Computed values

KPrPdO₃ in C2/m by hybrid DFT (HSE06) (remark: 4f levels left out) => theoretical lowest direct bandgap 2.56 eV
KMoO2(AsO4) in Pnma by hybrid DFT (HSE06) => theoretical lowest direct bandgap 4.46 eV, theoretical electronic band gap Eg with SOC included 4.28 eV
RbCaTaS₄ in P2₁/m by hybrid DFT (HSE06) => theoretical lowest direct bandgap 3.43 eV, theoretical electronic band gap Eg with SOC included 3.37 eV, theoretical spin-orbit-corrected direct band-gap energy 3.43 eV
C₁₆H₂₈N₆O₁₆U₂ in P1̄ by hybrid DFT (HSE06) => theoretical lowest direct bandgap 3.53 eV, theoretical electronic band gap Eg with SOC included 3.32 eV, theoretical spin-orbit-corrected direct band-gap energy 3.32 eV
Rb₆H₂I₃Br in C2/m by r2SCAN+rVV10 => theoretical lowest direct bandgap 4.05 eV, theoretical electronic band gap Eg with SOC included 4.03 eV
Li2MoO3 in C2/m by hybrid DFT (HSE06) => theoretical lowest direct bandgap 1.50 eV
LiSrCuF₆ in P312 by DFT (r2SCAN) => theoretical lowest direct bandgap 2.56 eV
CuSbS2 in Cc by hybrid DFT (HSE06) => theoretical lowest direct bandgap 1.67 eV, theoretical electronic band gap Eg with SOC included 1.58 eV, theoretical spin-orbit-corrected direct band-gap energy 1.64 eV [experiment: CuSbS2 (phase not stated): smallest direct gap = 1.69 eV (4 K, optical absorption), band gap = 1.55 eV (300 K, indirect, optical absorption)]
Cs₂ZnTeS in P2₁/m by r2SCAN+rVV10 => theoretical lowest direct bandgap 2.04 eV, theoretical electronic band gap Eg with SOC included 2.01 eV
BiCuS in Pnma by hybrid DFT (HSE06) => theoretical lowest direct bandgap 0.36 eV, theoretical electronic band gap Eg with SOC included 0.00 eV
Tl₃VS₄ in I4̄3m by hybrid DFT (HSE06) => theoretical lowest direct bandgap 2.73 eV, theoretical electronic band gap Eg with SOC included 2.70 eV, theoretical spin-orbit-corrected direct band-gap energy 2.70 eV [experiment: optical gap = 1.8 eV (optical transmittance edge), band gap = 1.76 eV (cubic, photoconductivity)]
Rb2ZnNp3O12 in C2/m by hybrid DFT (HSE06) => theoretical lowest direct bandgap 2.90 eV
Fr₂AgAmCl₆ in Fm3̄m by hybrid DFT (HSE06) => theoretical lowest direct bandgap 2.45 eV
C18H48Ge4Si in R3 by hybrid DFT (HSE06) => theoretical lowest direct bandgap 5.75 eV, theoretical electronic band gap Eg with SOC included 5.64 eV
HfGe₂O₆ in C2/c by GW (G0W0 from r2SCAN) => theoretical lowest direct bandgap 7.07 eV, Z_VBM 0.78, Z_CBM 0.84, theoretical electronic band gap Eg with SOC included 7.04 eV, theoretical spin-orbit-corrected direct band-gap energy 7.07 eV
AgMgF₆ in P3̄1c by DFT (r2SCAN) => theoretical lowest direct bandgap 0.65 eV